Relaxed structures from a DFT study of S on Zn's site at the S core of the 30° Shockley partial in ZnS (F-43m)

They can include metastable forms and reference structures, such as a clean host or a free molecule. Learned potentials proposed many of the starting structures, and made any amorphous part.

The defect in the dipole's cell (S289Zn287), relaxed in r2SCAN:
576
Lattice="20.4859 -18.6917 0.9476 19.2474 18.6917 -1.1336 0 0 15.2456" pbc="T T T"
Zn 12.664 9.681 -0.464
Zn 25.9 9.766 -0.526
S 12.69 12.042 -0.462
S 25.89 12.072 -0.487
S 21.556 5.839 -0.363
Zn 17.113 6.591 -0.363
Zn 23.734 6.643 -0.422
S 17.101 8.93 -0.398
S 23.712 8.96 -0.441
Zn 19.301 9.716 -0.393
S 19.31 12.048 -0.373
Zn 14.909 12.801 -0.389
Zn 21.513 12.85 -0.401
Zn 21.618 3.515 -0.277
S 21.537 15.176 -0.332
Zn 17.178 15.94 -0.299
S 17.471 -0.396 -0.058
S 24.031 -0.396 -0.071
Zn 19.631 0.397 -0.084
Zn 26.158 0.446 -0.102
Zn 13.149 0.422 -0.035
S 22.011 -3.497 0.092
Zn 17.575 -2.723 0.094
Zn 24.202 -2.735 0.114
S 11.037 -0.558 0.052
S 15.403 -3.517 0.17
S 28.75 -3.439 0.219
Zn 28.737 -5.828 0.305
Zn 11.015 -2.887 0.349
S 13.274 -6.656 0.371
Zn 30.991 -2.777 0.539
Zn 8.845 -5.851 0.551
S 8.823 -3.551 0.626
S 35.439 -3.542 0.628
Zn 4.5 -2.696 0.745
S 31.18 -0.397 0.808
S 37.766 -0.409 0.762
Zn 8.84 0.337 0.841
Zn 35.603 0.384 0.804
S 4.502 -0.373 0.915
Zn 2.364 0.424 0.941
S 35.742 2.713 0.985
Zn 4.819 3.528 1.086
Zn 31.471 3.606 1.114
S 9.306 2.657 1.172
S 31.448 5.9 1.183
Zn 7.108 6.617 1.241
Zn 29.257 0.633 1.318
S 29.255 2.877 1.349
Zn 11.553 3.369 1.445
S 11.549 5.758 1.402
Zn 27.022 6.695 1.357
S 27.013 8.996 1.37
Zn 24.807 12.874 1.431
S 18.245 5.829 1.55
S 24.855 5.863 1.481
Zn 13.753 6.544 1.488
Zn 20.434 6.616 1.541
S 13.771 8.906 1.45
S 20.413 8.944 1.512
Zn 15.978 9.683 1.503
Zn 22.606 9.745 1.471
S 16.004 12.03 1.518
S 22.608 12.067 1.496
Zn 18.214 12.819 1.536
S 16.131 2.715 1.608
S 22.74 2.724 1.638
Zn 18.312 3.496 1.635
Zn 24.888 3.551 1.558
S 18.254 15.157 1.602
Zn 20.469 15.965 1.584
S 20.743 -0.395 1.837
S 27.328 -0.38 1.831
Zn 16.347 0.389 1.831
Zn 22.903 0.402 1.817
S 14.198 -0.407 1.894
S 23.062 -15.933 2.029
S 18.693 -3.503 2.009
S 25.359 -3.481 2.038
Zn 20.876 -2.726 1.986
Zn 18.706 -15.171 2.059
S 18.762 -12.839 2.128
S 25.364 -12.814 2.118
Zn 20.973 -12.051 2.098
S 20.987 -9.713 2.118
Zn 23.195 -8.942 2.121
S 23.187 -6.596 2.088
Zn 18.75 -5.832 2.091
Zn 25.391 -5.838 2.125
Zn 14.277 -2.729 2.068
Zn 27.567 -2.75 2.088
Zn 14.413 -12.037 2.215
S 27.615 -9.712 2.19
Zn 16.589 -8.935 2.168
S 16.56 -6.614 2.152
S 29.848 -6.603 2.229
S 14.394 -9.728 2.258
Zn 29.834 -8.979 2.275
Zn 12.159 -5.872 2.28
S 12.132 -3.575 2.255
Zn 9.971 -8.932 2.393
S 9.956 -6.63 2.44
Zn 32.073 -5.884 2.387
S 32.11 -3.518 2.448
Zn 34.352 -2.771 2.536
S 5.575 -3.503 2.635
Zn 7.784 -2.695 2.564
S 34.48 -0.422 2.7
Zn 32.353 0.43 2.737
Zn 38.859 0.398 2.687
S 1.288 -0.39 2.844
S 7.807 -0.388 2.777
Zn 5.666 0.41 2.784
Zn 34.697 3.526 2.9
S 32.48 2.739 3.003
S 5.918 2.75 2.992
Zn 8.187 3.447 3.061
S 8.211 5.817 3.146
Zn 30.352 6.683 3.104
S 10.45 8.922 3.247
Zn 28.12 3.646 3.267
S 28.144 5.931 3.25
Zn 10.436 6.548 3.288
Zn 12.663 9.677 3.348
Zn 25.901 9.77 3.286
S 12.688 12.038 3.35
S 25.895 12.077 3.325
S 12.764 2.678 3.396
S 14.907 5.809 3.407
S 21.556 5.839 3.45
Zn 17.105 6.585 3.447
Zn 23.733 6.645 3.39
S 17.099 8.926 3.412
S 23.714 8.962 3.371
Zn 19.299 9.714 3.418
S 19.314 12.048 3.437
Zn 14.907 12.798 3.423
Zn 21.518 12.851 3.411
S 26.01 2.751 3.468
Zn 14.954 3.464 3.486
Zn 21.617 3.514 3.536
S 21.553 15.179 3.476
Zn 17.177 15.938 3.515
S 19.446 2.719 3.555
S 10.949 -0.536 3.719
S 24.032 -0.396 3.737
Zn 19.618 0.394 3.727
Zn 26.159 0.447 3.708
S 17.454 -0.396 3.752
Zn 13.002 0.356 3.777
Zn 21.988 -15.161 3.939
S 22.011 -3.498 3.902
Zn 17.564 -2.723 3.906
Zn 24.202 -2.735 3.925
S 19.769 -15.959 3.962
S 22.055 -12.821 4.005
Zn 17.685 -12.051 4.04
Zn 24.274 -12.05 4.021
S 24.299 -9.7 4.034
Zn 19.885 -8.941 4.025
S 19.866 -6.607 3.997
S 26.522 -6.58 4.043
Zn 22.062 -5.837 3.987
S 15.39 -3.511 3.983
S 28.75 -3.44 4.031
S 15.479 -12.847 4.109
S 17.685 -9.725 4.067
Zn 26.513 -8.942 4.085
Zn 15.444 -5.83 4.059
Zn 28.736 -5.829 4.118
Zn 13.288 -8.944 4.17
S 13.264 -6.637 4.182
Zn 11.021 -2.732 4.197
S 11.082 -9.708 4.284
Zn 8.852 -5.842 4.364
S 8.84 -3.545 4.44
S 35.438 -3.545 4.44
Zn 30.99 -2.777 4.351
Zn 4.518 -2.702 4.56
S 31.178 -0.398 4.619
S 37.76 -0.412 4.584
Zn 35.598 0.385 4.621
S 4.582 -0.372 4.699
Zn 2.421 0.414 4.744
Zn 9.099 0.361 4.683
S 35.74 2.714 4.797
Zn 4.832 3.517 4.903
Zn 31.47 3.607 4.925
S 9.315 2.703 4.992
S 31.447 5.9 4.995
Zn 7.114 6.602 5.044
Zn 29.256 0.632 5.129
S 29.255 2.877 5.16
S 11.556 5.774 5.215
Zn 27.022 6.695 5.167
S 27.013 8.995 5.18
Zn 24.813 12.879 5.246
Zn 11.561 3.393 5.25
S 24.855 5.863 5.292
Zn 13.762 6.548 5.303
S 13.774 8.908 5.262
S 20.412 8.944 5.322
Zn 15.981 9.684 5.315
Zn 22.605 9.746 5.282
S 16.007 12.031 5.329
S 22.612 12.068 5.308
Zn 18.217 12.82 5.347
S 16.119 2.711 5.416
S 22.741 2.724 5.449
Zn 18.303 3.492 5.445
Zn 24.889 3.551 5.369
S 18.24 5.826 5.36
Zn 20.429 6.614 5.352
S 18.262 15.158 5.411
Zn 20.479 15.966 5.393
S 20.748 -0.397 5.638
S 27.327 -0.379 5.642
Zn 16.313 0.384 5.638
Zn 22.907 0.402 5.625
S 14.16 -0.41 5.687
S 23.079 -15.94 5.836
S 18.693 -3.506 5.814
S 25.357 -3.479 5.849
Zn 20.875 -2.728 5.795
Zn 18.704 -15.171 5.875
S 18.76 -12.839 5.941
S 25.369 -12.825 5.923
Zn 20.969 -12.049 5.914
S 20.985 -9.711 5.932
Zn 23.191 -8.94 5.936
S 23.185 -6.594 5.901
Zn 18.749 -5.834 5.9
Zn 25.388 -5.835 5.937
Zn 14.26 -2.727 5.887
Zn 27.567 -2.749 5.899
Zn 14.412 -12.037 6.024
S 27.616 -9.724 5.994
Zn 16.589 -8.938 5.977
S 16.56 -6.618 5.957
S 29.847 -6.608 6.04
S 14.393 -9.728 6.062
Zn 29.834 -8.985 6.09
Zn 12.148 -5.851 6.094
S 12.111 -3.553 6.081
Zn 9.971 -8.933 6.203
Zn 32.072 -5.886 6.199
S 9.954 -6.633 6.251
S 32.109 -3.521 6.26
Zn 34.351 -2.773 6.348
Zn 7.803 -2.696 6.375
S 5.587 -3.499 6.451
S 7.895 -0.383 6.517
S 34.477 -0.424 6.514
Zn 32.351 0.43 6.549
Zn 38.882 0.395 6.492
S 1.317 -0.389 6.64
Zn 5.739 0.402 6.6
Zn 34.696 3.526 6.712
S 5.932 2.748 6.804
S 32.48 2.739 6.815
Zn 8.191 3.468 6.893
Zn 30.35 6.683 6.916
S 8.212 5.835 6.956
Zn 28.119 3.645 7.078
S 28.143 5.929 7.061
Zn 10.442 6.546 7.114
S 10.453 8.922 7.062
Zn 25.898 9.766 7.097
S 25.891 12.071 7.139
S 12.755 2.682 7.199
S 14.907 5.806 7.221
Zn 23.732 6.643 7.2
S 17.098 8.925 7.224
S 23.711 8.959 7.182
Zn 12.665 9.677 7.162
Zn 19.299 9.714 7.229
S 12.69 12.038 7.161
S 19.314 12.048 7.248
Zn 14.909 12.799 7.234
Zn 21.519 12.852 7.222
S 26.01 2.75 7.28
Zn 14.95 3.458 7.3
Zn 21.616 3.514 7.345
S 21.555 5.839 7.259
Zn 17.104 6.584 7.259
S 21.556 15.179 7.286
Zn 17.181 15.938 7.323
S 19.446 2.72 7.363
S 17.474 -0.4 7.535
S 24.03 -0.396 7.548
Zn 12.983 0.363 7.546
Zn 19.631 0.394 7.526
Zn 26.157 0.446 7.52
Zn 21.999 -15.166 7.749
S 22.009 -3.497 7.713
Zn 17.566 -2.726 7.711
Zn 24.201 -2.735 7.737
S 19.777 -15.961 7.77
S 22.059 -12.825 7.813
Zn 24.279 -12.056 7.83
S 24.3 -9.704 7.842
Zn 19.884 -8.939 7.838
S 19.864 -6.606 7.809
Zn 22.06 -5.836 7.8
S 15.397 -3.525 7.783
S 28.749 -3.44 7.841
S 15.478 -12.846 7.919
Zn 17.683 -12.05 7.854
S 17.683 -9.723 7.879
Zn 26.513 -8.944 7.889
S 26.522 -6.581 7.851
Zn 15.445 -5.841 7.865
Zn 28.736 -5.829 7.928
Zn 13.287 -8.954 7.975
S 13.265 -6.649 7.981
Zn 11.012 -2.767 8.019
S 11.079 -9.709 8.097
S 11.03 -0.536 8.136
Zn 8.849 -5.852 8.175
S 35.441 -3.545 8.25
Zn 30.989 -2.777 8.162
S 8.836 -3.564 8.252
Zn 4.524 -2.692 8.376
S 31.177 -0.398 8.431
S 37.768 -0.412 8.385
Zn 35.605 0.385 8.428
S 4.614 -0.368 8.498
Zn 8.981 0.347 8.545
Zn 2.453 0.41 8.546
S 35.744 2.714 8.606
Zn 4.843 3.509 8.723
Zn 31.469 3.606 8.737
S 9.293 2.704 8.801
S 31.447 5.899 8.806
Zn 29.254 0.632 8.941
Zn 7.112 6.619 8.856
S 29.254 2.876 8.972
S 11.555 5.753 9.034
Zn 27.021 6.692 8.979
S 27.01 8.991 8.992
Zn 11.543 3.354 9.072
S 24.854 5.861 9.102
Zn 13.754 6.542 9.116
S 13.774 8.904 9.074
S 20.411 8.943 9.134
Zn 15.98 9.682 9.127
Zn 22.603 9.743 9.094
S 16.006 12.03 9.14
S 22.605 12.063 9.121
Zn 24.804 12.874 9.057
S 16.127 2.712 9.227
Zn 24.888 3.549 9.18
S 18.243 5.829 9.17
Zn 20.432 6.615 9.163
Zn 18.217 12.82 9.157
S 18.261 15.158 9.221
Zn 20.478 15.966 9.201
S 22.739 2.724 9.26
Zn 18.307 3.497 9.255
S 14.265 -0.432 9.44
Zn 16.388 0.387 9.437
Zn 22.904 0.401 9.437
S 20.744 -0.394 9.451
S 27.326 -0.381 9.454
S 23.085 -15.941 9.645
S 18.692 -3.502 9.625
Zn 20.875 -2.726 9.607
Zn 18.709 -15.172 9.683
S 25.372 -12.826 9.73
Zn 20.974 -12.052 9.723
S 20.987 -9.713 9.742
Zn 23.195 -8.943 9.746
S 23.186 -6.596 9.711
Zn 18.747 -5.831 9.712
Zn 25.39 -5.839 9.748
S 25.357 -3.482 9.66
Zn 27.566 -2.75 9.71
Zn 14.281 -2.739 9.691
S 18.762 -12.84 9.751
Zn 14.412 -12.039 9.835
S 27.615 -9.709 9.801
Zn 16.587 -8.937 9.79
S 16.559 -6.617 9.771
S 14.392 -9.731 9.872
Zn 29.835 -8.979 9.901
S 29.848 -6.602 9.85
Zn 12.159 -5.905 9.907
S 12.144 -3.616 9.893
Zn 9.966 -8.934 10.018
Zn 32.074 -5.883 10.009
S 9.949 -6.634 10.072
S 32.111 -3.517 10.07
Zn 34.353 -2.771 10.157
Zn 7.772 -2.645 10.154
S 5.573 -3.512 10.265
S 34.48 -0.422 10.321
Zn 38.885 0.396 10.295
S 1.319 -0.388 10.435
S 7.912 -0.41 10.395
Zn 5.811 0.377 10.427
Zn 32.353 0.429 10.359
Zn 34.697 3.525 10.521
S 5.928 2.743 10.617
S 32.481 2.738 10.625
Zn 8.188 3.462 10.718
Zn 30.349 6.679 10.727
S 8.205 5.857 10.755
Zn 28.119 3.643 10.89
S 28.142 5.928 10.873
Zn 10.435 6.547 10.923
S 10.455 8.929 10.869
Zn 25.898 9.764 10.908
S 12.763 2.644 11.022
S 14.911 5.805 11.031
Zn 23.733 6.642 11.011
S 17.099 8.925 11.035
S 23.711 8.958 10.994
Zn 12.665 9.682 10.97
Zn 19.299 9.714 11.04
S 12.691 12.043 10.971
S 25.887 12.068 10.951
Zn 14.91 12.801 11.044
Zn 21.515 12.853 11.033
S 26.009 2.75 11.091
Zn 14.944 3.458 11.108
S 21.556 5.839 11.071
Zn 17.106 6.583 11.069
S 19.311 12.048 11.06
S 21.546 15.179 11.099
Zn 17.18 15.939 11.132
S 19.448 2.722 11.175
Zn 21.618 3.515 11.157
Zn 13.184 0.335 11.314
Zn 19.637 0.397 11.349
Zn 26.156 0.445 11.331
S 17.479 -0.395 11.371
S 24.029 -0.397 11.36
S 22.009 -3.497 11.524
Zn 17.575 -2.722 11.527
Zn 24.201 -2.736 11.548
S 19.779 -15.96 11.58
Zn 22.003 -15.168 11.556
S 22.063 -12.826 11.623
Zn 24.286 -12.058 11.64
Zn 19.885 -8.94 11.648
S 19.864 -6.606 11.619
Zn 22.061 -5.836 11.61
S 15.405 -3.52 11.603
S 11.127 -0.619 11.591
S 15.479 -12.847 11.73
Zn 17.684 -12.051 11.663
S 17.684 -9.724 11.69
S 24.303 -9.705 11.653
Zn 26.518 -8.947 11.706
S 26.523 -6.582 11.664
Zn 15.449 -5.839 11.682
Zn 28.737 -5.828 11.74
S 28.75 -3.439 11.653
Zn 13.292 -8.969 11.792
S 13.276 -6.666 11.803
Zn 10.99 -2.918 11.8
S 11.081 -9.713 11.908
Zn 8.835 -5.83 11.992
Zn 30.99 -2.777 11.973
S 8.794 -3.539 12.078
S 35.441 -3.542 12.06
Zn 4.513 -2.689 12.181
S 31.178 -0.397 12.242
S 37.768 -0.41 12.191
Zn 35.605 0.385 12.236
S 4.583 -0.367 12.301
Zn 2.431 0.413 12.349
S 35.743 2.714 12.417
Zn 4.842 3.508 12.522
Zn 31.47 3.605 12.548
S 9.299 2.831 12.606
S 31.447 5.898 12.618
Zn 7.123 6.601 12.669
Zn 29.255 0.631 12.753
S 29.254 2.876 12.783
S 11.583 5.796 12.837
Zn 27.022 6.692 12.791
S 27.012 8.992 12.804
Zn 11.511 3.388 12.861
S 24.854 5.862 12.915
Zn 13.77 6.568 12.923
S 13.783 8.924 12.884
S 20.41 8.942 12.946
Zn 15.988 9.693 12.937
Zn 22.602 9.74 12.904
S 22.6 12.06 12.932
Zn 24.797 12.87 12.864
S 16.126 2.717 13.04
Zn 24.889 3.55 12.992
S 18.244 5.829 12.983
Zn 20.432 6.614 12.974
S 16.008 12.038 12.951
Zn 18.218 12.824 12.969
S 18.257 15.161 13.034
Zn 20.473 15.97 13.013
S 22.741 2.724 13.072
Zn 18.308 3.497 13.066
S 14.226 -0.41 13.316
S 20.748 -0.394 13.27
S 27.326 -0.38 13.265
S 10.547 0.269 13.333
Zn 16.37 0.395 13.265
Zn 22.907 0.402 13.251
S 18.696 -3.503 13.441
Zn 20.878 -2.726 13.42
S 23.079 -15.94 13.459
Zn 18.708 -15.171 13.491
S 25.375 -12.826 13.545
Zn 20.975 -12.051 13.531
S 23.186 -6.595 13.522
Zn 18.751 -5.832 13.524
S 25.358 -3.481 13.472
Zn 14.294 -2.728 13.505
Zn 27.566 -2.75 13.522
S 18.763 -12.839 13.562
Zn 14.414 -12.042 13.648
S 20.987 -9.712 13.552
S 27.618 -9.718 13.619
Zn 16.59 -8.938 13.602
Zn 23.196 -8.942 13.555
S 16.562 -6.617 13.585
Zn 25.39 -5.838 13.559
S 14.396 -9.735 13.69
Zn 29.835 -8.98 13.71
S 29.849 -6.603 13.662
Zn 12.163 -5.91 13.717
S 12.151 -3.609 13.689
Zn 9.968 -8.936 13.826
Zn 32.074 -5.883 13.82
S 9.952 -6.634 13.874
S 32.111 -3.517 13.882
Zn 34.353 -2.771 13.969
Zn 7.737 -2.629 14.02
S 5.553 -3.517 14.076
S 34.481 -0.422 14.132
Zn 38.873 0.396 14.106
S 1.306 -0.385 14.249
S 7.704 -0.387 14.244
Zn 32.354 0.429 14.17
Zn 5.632 0.408 14.272
Zn 34.698 3.525 14.334
S 32.481 2.738 14.437
S 5.907 2.759 14.443
Zn 8.19 3.469 14.476
Zn 30.35 6.681 14.538
S 8.204 5.85 14.6
Zn 28.119 3.645 14.701
S 28.143 5.929 14.685
Zn 10.435 6.547 14.714
S 10.454 8.928 14.683
S 12.783 2.701 14.837
S 14.916 5.822 14.843
S 26.01 2.751 14.903
Zn 14.969 3.482 14.928
S 19.447 2.721 14.987
S 19.773 -15.959 15.392
Zn 21.995 -15.163 15.363
S 22.06 -12.823 15.434
Zn 24.283 -12.056 15.446
S 19.865 -6.606 15.432
Zn 22.062 -5.836 15.422
S 15.48 -12.847 15.545
Zn 17.685 -12.051 15.475
S 17.685 -9.723 15.503
S 24.302 -9.703 15.465
Zn 19.886 -8.94 15.459
Zn 26.517 -8.947 15.515
S 26.523 -6.582 15.476
Zn 15.45 -5.837 15.493
Zn 13.291 -8.961 15.605
S 11.081 -9.709 15.718
